Calculated properties

| Compound | Space group | System | Functional | Remark | Result | expt. |
|---|---|---|---|---|---|---|
| Ga2O3 in the amorphous phase | - | Ga atom (neighbours O at 1.89 and 1.92 Å; H at 1.58 Å; nearest metal Ga at 3.03 Å; 1.2 Å from the defect) with the most spin in its sphere at an O vacancy holding one H (charge 0; as H on metal; the missing O was bonded to 2 Ga; nearest metals Ga at 1.2 Å, Ga at 2.2 Å, Ga at 3.2 Å, Ga at 3.5 Å and Ga at 3.5 Å) | LAK on r²SCAN geometries | a learned potential made the glass; this form is never the stable one in HSE06 | spin-up minus spin-down s-electron count in the atomic PAW sphere 0.081 electrons; p component of the local spin magnetization in the PAW sphere 0.147 electrons; local d spin magnetization in the PAW sphere 0.005 electrons | - |
| F⁻-promoted hydrolytic cleavage of the Si–N bond of Si(NHSiH3)2(OH)-NHSiH3 (a cluster representing silicon nitride) in water | - | associative pathway, 3 additional explicit waters, etchant concentration 1 mol/L | ωB97M-V/C-PCM//B3LYP-D4 | this method missed its lab check | G_rel of the product complex (25 °C, reference: infinitely separated reactants) -19.3 kJ/mol | - |
| AlNi | Pm-3m | ledge along [011] on the (100) surface terminated by the Al layer, non-reconstructed, one atomic layer in height | DFT-PBEsol | the same calculation in r2SCAN+rVV10 missed its lab check | isolated-ledge energy per unit length extrapolated from vicinal surfaces with 4.0–12.1 Å wide terraces 89.4 meV/Å | - |
| solid Al(iPr-amd)3 | - | molecular crystal, space group R3, 1 formula unit per primitive cell, hypothetical packing copied from the In analogue, an ordered model of a disordered crystal | r²SCAN-D4//rev-vdW-DF2 | the same calculation in rev-vdW-DF2 missed its lab check on differences between like compounds; melting and decomposition are ignored; this method overstates metal-organics' vapor pressures, on average over tenfold | log10 of the vapor pressure in Pa at 25 °C -2.9; log10 of the vapor pressure in Pa at 125 °C 2.5; log10 of the vapor pressure in Pa at 175 °C 4.3; log10 of the vapor pressure in Pa at 225 °C 5.7; T_sub(P_vap = 1 Torr) 389 K | - |
| orthorhombic antipolar HfO2 (space group No. 61, Pbca) containing strontium on 3.12% of its cation sites and charge-balancing oxygen vacancies on 1.56% of its O sites | - | Hf31SrO63 SQS supercell, one configuration, matched to the polar phase's (111) plane at -1% biaxial strain, own lowest-energy orientation | DFT-r2SCAN | not checked against measurements | pseudocubic lattice parameter, shortest axis 5.005 Å; intermediate pseudo-cubic cell parameter 5.071 Å; largest of the three pseudocubic cell lengths 5.230 Å | - |
| fluorinated w-ZnO(10-10) (11.9 F/nm²) | - | ligand transfer F* + SnCl4 → Cl* + SnFCl3, which hands Cl to a top Zn atom (originally bonded to 4 F and 1 O), surface area of 1.34 nm² per cell | ωB97M-V//r²SCAN+rVV10 | r2SCAN+rVV10 missed its lab check on barriers; a higher saddle may lie on the way; much of the barrier may be the way back from a partly reacted state; the surface is metastable, as it has a lower form | activation energy from the adsorbed state 0.56 eV; E_TS − E_separated reactants -0.38 eV; reverse reaction barrier with the products still adsorbed 0.88 eV; E_a,overall (largest rise from any state to a later one, incl. desorption) 1.04 eV | - |
| Me-amd adsorbed on Si-terminated IrSi(011) (axes b < a < c) | - | Me-amd: N,N'-dimethylacetamidinate | rev-vdW-DF2 | this method missed its lab check | formation energy relative to CH4(g), NH3(g) and H2(g) 2.43 eV | - |
| the gas-phase oxidative addition Co(CO)2(NO) + HCl → CoHCl(CO)2(NO) | - | - | ωB97M-V//ωB97X-D3(BJ) | this method missed its lab check on activation energies; spin-contaminated | ΔH‡ (298 K, singlet path, vs. separated reactants) 20.6 kJ/mol | - |
| diamond cubic Si | Fd-3m | S–Sn defect pair (S_Si–Sn_Si), charge +2, atom: Sn with 3 Si at 2.53 Å and 1 S at 2.69 Å, part of the defect | r²SCAN ΔSCF | such values missed their lab check, which had only other elements; one k-point can split like atoms by about 0.3 eV | initial-state component of the Sn 3d XPS chemical shift, referenced to tin substituting for silicon in the 0 charge state 1.34 eV | - |
| dissociative ionization of gaseous SiCl3(NSi2H6) by electron impact to give SiCl3, rearranged NSi2H6⁺ and 2 outgoing electrons | - | - | B2GP-PLYP-D3(BJ)//ωB97X-D3(BJ) | not checked against measurements | E_th (thermochemical, 0 K) 10.71 eV | - |
| Magnéli phase Ti6O11 | - | - | RPBE//rev-vdW-DF2 | not checked against measurements; has imaginary modes; open d shells are described poorly without a U; a lower electronic state may exist | enthalpy of formation -2.8 eV/atom | formation enthalpy -5248.1 kJ/mol (298 K) |
| bare α-Al2O3(0001) | - | N atom (in C9H24HfN3; bonded to 2 C and Hf, and to Al of the surface; one of 2 alike) of the adsorbed product of the step Hf(NEtMe)4 → Hf(NEtMe)3* + NEtMe*, coverage 0.73 per nm² | PBEsol ΔSCF on r²SCAN+rVV10 geometries | its lab check passed, but had no case like this; the product may have lower forms | nitrogen 1s ionisation energy referred to the adsorbate-free surface's vacuum level after calibration against a single measured line 403.70 eV | - |
| gas-phase bond fission of LaHCl2 yielding LaHCl + Cl | - | - | PBE0-D3(BJ)//ωB97X-D3(BJ) | not checked against measurements | bond dissociation energy D_0 5.25 eV | - |
| thermal RhSi ALD (first pulse: RhF6, second pulse: SiH2I2, substrate: Si-terminated RhSi(011), prototype: MnP, axes: b < a < c) | - | doses: 10 Pa for 2 s then 100 Pa for 10 s, with 5 s purges | a mean-field microkinetic model on rev-vdW-DF2 (worse than guessing on published processes) | this model missed its lab check; some by-products' volatility is assumed; saturation is unsure, as dense layers rebuild the surface; rests on which adsorbates are assumed to crowd each other; the precursor may go on decomposing, so the real window may end far lower; the film may be impure; by-products leave only because the model's crowding weakens their binding; a dose's limit may be the assumed depth at some temperatures | lower limit of the ALD temperature window (scanned from 50 to 400 °C) 300 °C; maximum ALD window temperature in a 50–400 °C scan 400 °C | - |
| gaseous trimethylaluminium dimer (Al2Me6) | - | C atom (bonded to 3 H and Al; one of 4 alike), isolated molecule | RPBE ΔSCF on r²SCAN+rVV10 geometries | its lab check passed, but lacked some of these elements | C 1s binding energy (referenced to the vacuum level, calibrated to one measured line) 289.18 eV; C 1s binding energy shift relative to C bonded to 4 H in gas-phase CH4 -1.66 eV | - |
| magnesium- and vanadium-codoped wurtzite AlN, with 4.17% and 2.08% of cation sites occupied, respectively | - | cell relaxed to zero stress, single Al45Mg2VN48 SQS, all units switched together via the layered hexagonal phase | r²SCAN+rVV10 | - | V‡ per cation site 19.80 Å3; axial ratio c/a at the transition state 1.310; calculated VBM–CBM gap (at the transition state) 0.8 eV | - |
| gaseous SiF3(OPh) | - | name: trifluoro(phenoxy)silane | B2GP-PLYP-D3(BJ)//ωB97X-D3(BJ) | not checked against measurements | vertical ionization energy 9.19 eV; IP_ad 8.81 eV | - |
| one Li atom on a free-standing pristine MoSe2 monolayer with the trigonal prismatic 1H structure | - | at the energy maximum along the penetration reaction coordinate | r²SCAN+rVV10 | - | distance from the sheet's mid-plane 0.43 Å; electrons lost by Li according to Bader charge analysis 0.80 e; Hirshfeld magnetic moment of Li 0.03 Bohr magnetons; M_tot 1 Bohr magnetons; minimum Li–Mo distance 2.27 Å; minimum Li–Se distance 2.28 Å | - |
| Cl-loss channel forming WCl⁻ in DEA to gaseous WCl2 | - | - | CCSD(T)//ωB97X-D3(BJ) | not checked against measurements; a ground state's spin is unsure | E_th (thermochemical, 0 K) 2.81 eV | - |
| gaseous SiH2(tBu)⁺ | - | singlet, cation of: (tert-butyl)dihydridosilicon | ωB97X-D3(BJ) | - | r(Si-H) (center to ligand) 1.471 Å; r(Si-C) (center to ligand) 1.808 Å; angle between the Si–C and Si–H bonds 121 deg; ∠H–Si–H 118 deg | - |
| low-density a-InGaZnO4 model with ρ = 5.53 g·cm⁻³ | - | Zn atom (bonded to 3 O; to 4 O without the defect; 1.99 Å from the defect) at an O vacancy (charge 0; the missing O was bonded to 1 In, 1 Ga and 2 Zn; nearest metals In at 1.9 Å, Zn at 2.0 Å, Zn at 2.2 Å, Ga at 2.3 Å and Zn at 3.6 Å) | LAK on r²SCAN geometries | such values missed their lab check; a learned potential made the glass | ⁶⁷Zn C_Q 28.0 MHz | - |
| H-terminated Al0.25Ga0.75N(0001) apart from the reaction site | - | reaction NH2* + H* → NH3(g) (recombinative desorption) at two neighbouring top atoms (Ga-NH2 and Ga-H), 0.75 ML H coverage, 1.04 nm² surface cell | r²SCAN+rVV10 | one random arrangement of the alloy; the surface rearranged as it relaxed | Bader charge of reacting H (TS) 0.11 e; Bader charge of reacting N (TS) -1.21 e | - |
| gas-phase ion-pair formation e⁻ + MeSH → CH2SH⁺ + H⁻ + e⁻ | - | parent molecule: methanethiol | r²SCAN-D4//ωB97X-D3(BJ) | not checked against measurements | E_th (thermochemical, 0 K) 10.85 eV | - |
| alpha-cristobalite SiO2 (101) surface, single silanol coverage 4.9 /nm² | - | reaction O-H* + ZrCp(NMe2)3 → O-Zr(C5H5)(NMe2)2* + HNMe2 (first ligand exchange), A = 1.63 nm² per surface cell | HSE06-D3(BJ)//r²SCAN+rVV10 | not checked against measurements | adsorption energy before reaction, E(adsorbed) − E(separated) -1.18 eV; reaction energy after desorption of the gaseous product, relative to the separated reactants -1.68 eV; reaction energy for the lowest-energy site found, between separated reactants and separated products -1.93 eV; ΔE_rxn from the separated reactants to the adsorbed products, prior to desorption -1.43 eV; ΔE_des of the gaseous product -0.25 eV | - |
| amorphous indium gallium zinc oxide with an atomic ratio of In:Ga:Zn = 10:1:1 | - | In atom (bonded to 5 O; 3.62 Å from the defect) at an O vacancy holding one H (charge -1; as H on metal; the missing O was bonded to 3 In; nearest metals Ga at 1.6 Å, In at 2.1 Å, In at 2.1 Å, In at 2.2 Å and In at 3.9 Å) | LAK on r²SCAN geometries | such values missed their lab check, which had only other elements; a learned potential made the glass; it may ionize in a larger cell; metals trap two of the electrons, and in HSE06 such forms are almost never as stable as charge +1 | ¹¹⁵In quadrupolar coupling constant C_Q 197 MHz | - |
| ordered In0.125Al0.875N | Cm | Sb-for-Al substitution, ordered alloy, Wyckoff position 2a, coordinated by 4 N at an average distance of 1.91 Å | r²SCAN with HSE06 band edges | - | ZPL energy for hole capture by the +1 charge state 2.67 eV; lattice reorganization energy λ (h⁺ capture, initial q = +1) 1.01 eV; mean energy of the phonons coupled to hole capture by a centre of charge +1 70 meV; lower limit of the Huang-Rhys parameter for hole capture at q = +1 14.3; ΔE_b (classical, nonradiative hole capture, q = +1) 0.69 eV; free-to-bound emission linewidth at room temperature (hole capture in charge state +1) 0.67 eV | - |
| calcium- and germanium-codoped wurtzite AlN, with 8.33% and 8.33% of cation sites occupied, respectively | - | zero stress, one Al40Ca4Ge4N48 special quasirandom structure (SQS), single-domain | r²SCAN+rVV10 | not checked against measurements | C11 350 GPa; C12 131 GPa; C13 109 GPa; C33 332 GPa; C44 102 GPa | - |
| gas-phase dissociation SnH2(thf) → SnH(thf) + H | - | thf: tetrahydrofuran | B2GP-PLYP-D3(BJ)//ωB97X-D3(BJ) | not checked against measurements | bond dissociation energy D_0 2.67 eV | - |
| Zr | P63/mmc | Zr migration by the vacancy mechanism, self-diffusion | DFT-r2SCAN | not checked against measurements | E_m in the (001) plane 0.67 eV; upper-bound activation energy for migration in three dimensions 0.75 eV | - |
| amorphous Si3N4 with 4.3 NH2 and 4.3 NH per nm² | - | reaction N-H* + Hf(NMe2)4 → N-Hf(NMe2)3* + HNMe2 (Hf(NMe2)4 = tetrakis(dimethylamido)hafnium) at a full inhibitor layer of HCOOH (bound by HCOOH + NH2* → CHO2* + NH3; 4.3 per nm²), 1.16 nm² cell, gas at 10 Pa | transition-state theory on rev-vdW-DF2//r²SCAN+rVV10 | not checked against measurements; an unconfirmed saddle; its edge-sharing tetrahedra may be unusually reactive; one patch of a glass that a learned potential made; the slab has a lower form; with estimated vibrations | Arrhenius activation energy E_a with the adsorbed state as initial state, T = 250 °C 0.69 eV; log10(k/s⁻¹) from the adsorbed state at 250 °C 6.4; base-10 logarithm of the reverse rate coefficient in s⁻¹ at 250 °C 8.0; lg of the reactive collision probability at the surface at 250 °C -7.0 | - |
| oxygen interstitial (O_i) in a-In-Ga-Zn-O with In:Ga:Zn = 2:1:2 | - | charge -2, as an oxide ion, with O bonded to Ga at 1.91 Å, Ga at 1.97 Å, Zn at 2.00 Å, Zn at 2.14 Å | DFT-r2SCAN | a learned potential made the glass | highest harmonic wavenumber of the defect with the host atoms frozen 608 cm⁻¹; net atomic charge of that O from Bader analysis -1.32 e | - |
| ZB GaAs | - | F interstitial defect, q = -1 | r²SCAN + T-matrix | not checked against measurements; the defect's scattering is probably a little low; a weak resonance can come from the cell's size | ν_res for phonon scattering 1.1 THz | - |